Computed values

Crystal & Space group & Case & Functional & Remark & Result \\
\hline
fluorite-type CoSi$_{2}$ & #225 & $\mathrm{V_{Co}}$-$\mathrm{Al_{Co}}$ complex, in the lowest-energy configuration along its migration path & RPBE & a rival form or path lies close; not checked against measurements & lowest principal value of the force dipole tensor (positive when it dilates the crystal) 3.2 eV; intermediate principal elastic dipole component (sign convention: positive = expansive) 7.0 eV; largest eigenvalue of the defect force-dipole tensor (positive when the defect expands the lattice) 7.1 eV \\
β-Si$_{3}$N$_{4}$ & #176 & point defect $\mathrm{Sb_{Si}}$, most stable geometry for each charge state & hybrid DFT (HSE06) & not checked against measurements & lowest diagonal component of the elastic dipole tensor in its principal axes, for charge state -1 and a Fermi level at the valence band edge (positive if it swells the crystal) 6.1 eV; median eigenvalue of P$_{ij}$ for q = -1 and E$_{F}$ = E$_{v}$ (positive = lattice expansion) 7.1 eV; P$_{1}$ in the -1 charge state for E$_{F}$ = E$_{v}$ (elastic dipole principal values ordered P$_{1}$ ≥ P$_{2}$ ≥ P$_{3}$, positive for dilatation of the crystal) 28.4 eV \\
bixbyite In$_{2}$O$_{3}$ & - & vanadium dopant on an In site, most stable geometry for each charge state & hybrid DFT (HSE06) & the supercell may bias an open shell's anisotropy; not checked against measurements & lowest diagonal component of the elastic dipole tensor in its principal axes, for charge state +1 and a Fermi level at the valence band edge (positive if it swells the crystal) -10.3 eV; median eigenvalue of P$_{ij}$ for q = +1 and E$_{F}$ = E$_{v}$ (positive = lattice expansion) -10.0 eV; P$_{1}$ in the +1 charge state for E$_{F}$ = E$_{v}$ (elastic dipole principal values ordered P$_{1}$ ≥ P$_{2}$ ≥ P$_{3}$, positive for dilatation of the crystal) -8.1 eV \\
monoclinic HfO$_{2}$ & - & point defect $\mathrm{Si_{Hf}}$, most stable geometry for each charge state & hybrid DFT (HSE06) & the supercell may bias an open shell's anisotropy; not checked against measurements & lowest diagonal component of the elastic dipole tensor in its principal axes, for charge state -1 and a Fermi level at the valence band edge (positive if it swells the crystal) -0.4 eV; median eigenvalue of P$_{ij}$ for q = -1 and E$_{F}$ = E$_{v}$ (positive = lattice expansion) 4.1 eV; P$_{1}$ in the -1 charge state for E$_{F}$ = E$_{v}$ (elastic dipole principal values ordered P$_{1}$ ≥ P$_{2}$ ≥ P$_{3}$, positive for dilatation of the crystal) 8.3 eV \\